Simulation summary

When orthorhombic Pb2STe (Pmm2, #25) (+3% biaxial strain parallel to (100)) is calculated with DFT-PBE, the mean electron mass is 0.14 m_e.
When monoclinic MgCd2HgSe4 (Cm, #8) is calculated with DFT (LDA), the mean electron mass is 0.05 m_e.
We ran rev-vdW-DF2 on monoclinic WMoO6 (P21/m, #11) (+2% biaxial strain parallel to (001)) and found that its mean electron mass is 0.71 m_e.
We ran DFT-PBE on GeSi2O6 (C222) (+3% biaxial strain in the (001) plane) and found that its mean electron mass is 0.53 m_e.